{"compound": "ZrSc4N5", "space_group": "I4/m, No. 87", "method": "r2SCAN+rVV10", "crystal density [g/cm³]": 4.96, "energy above the lowest-energy combination of other phases [meV/atom]": -1, "E_coh [eV atom⁻¹]": 6.92, "DOS(EF) [per eV per atom]": 0.14}